First-principles data

r2SCAN predicts that Ti5Mn4Au in P4/mmm, tetragonal has a minimum titanium–manganese bond distance d_min of 2.53 Å and a minimum titanium–gold bond distance d_min of 2.84 Å.
r²SCAN+rVV10 gives C7H4Cl2N4 in P2_1/c, monoclinic a minimum carbon–hydrogen bond distance d_min of 1.08 Å, a NN N–N separation of 1.29 Å, a minimum carbon–nitrogen bond distance d_min of 1.31 Å, a NN C–C separation of 1.39 Å and a minimum carbon–chlorine bond distance d_min of 1.72 Å.
r2SCAN predicts that K2Au(HF2)F4 in P-1, triclinic has a minimum hydrogen–fluorine bond distance d_min of 1.14 Å, a minimum gold–fluorine bond distance d_min of 1.93 Å and a minimum potassium–fluorine bond distance d_min of 2.58 Å.
r2SCAN gives Ba5AgAu2 in I4/mcm, tetragonal a NN Au–Au separation of 3.13 Å, a minimum barium–gold bond distance d_min of 3.42 Å and a minimum barium–silver bond distance d_min of 3.75 Å.
r2SCAN predicts that Mg5Pd4In in P4/mmm, tetragonal has a minimum magnesium–palladium bond distance d_min of 2.72 Å and a NN In–In separation of 3.11 Å.
r2SCAN predicts that Gd2CI in P6_3/mmc, hexagonal has a minimum gadolinium–carbon bond distance d_min of 2.54 Å and a minimum gadolinium–iodine bond distance d_min of 3.31 Å.
r²SCAN+rVV10 gives CsEuBi in P4/nmm, tetragonal a minimum europium–bismuth bond distance d_min of 3.32 Å and a minimum cesium–bismuth bond distance d_min of 3.89 Å.
r²SCAN+U+rVV10 predicts that KYCuBr6 in C2, monoclinic has a minimum copper–bromine bond distance d_min of 2.45 Å, a minimum yttrium–bromine bond distance d_min of 2.71 Å and a minimum potassium–bromine bond distance d_min of 3.24 Å.
r²SCAN+rVV10 predicts that CsK2GaSb2 in Ibam has a minimum gallium–antimony bond distance d_min of 2.75 Å, a minimum potassium–antimony bond distance d_min of 3.41 Å and a NN Cs–Cs separation of 3.67 Å.
r2SCAN gives BaNiIrGe2 in I-4m2, tetragonal a minimum iridium–germanium bond distance d_min of 2.40 Å, a minimum nickel–germanium bond distance d_min of 2.40 Å and a minimum barium–germanium bond distance d_min of 3.43 Å.
r²SCAN+rVV10 gives Ra2MgBr6 in P2_1/c, monoclinic a minimum magnesium–bromine bond distance d_min of 2.64 Å and a minimum radium–bromine bond distance d_min of 3.33 Å.
r²SCAN+U+rVV10 gives Ti3SIBr6 in P3m1, trigonal a minimum titanium–sulfur bond distance d_min of 2.42 Å, a minimum titanium–bromine bond distance d_min of 2.59 Å and a minimum titanium–iodine bond distance d_min of 2.90 Å.
r2SCAN predicts that Y2Pt4CuSb3 in P-4m2, tetragonal has a minimum platinum–antimony bond distance d_min of 2.52 Å, a minimum platinum–copper bond distance d_min of 2.58 Å and a minimum yttrium–antimony bond distance d_min of 3.34 Å.
r2SCAN gives YHf3Fe8 in R3m, rhombohedral a NN Fe–Fe separation of 2.49 Å, a minimum hafnium–iron bond distance d_min of 2.89 Å and a minimum yttrium–iron bond distance d_min of 2.95 Å.
r2SCAN predicts that silver arsenide in I4/mmm, tetragonal has a NN Ag–Ag separation of 2.93 Å and a minimum silver–arsenic bond distance d_min of 2.93 Å.
r²SCAN+rVV10 predicts that PaHTeI in R3m, rhombohedral has a minimum protactinium–hydrogen bond distance d_min of 2.34 Å, a minimum protactinium–tellurium bond distance d_min of 3.06 Å and a minimum hydrogen–iodine bond distance d_min of 3.14 Å.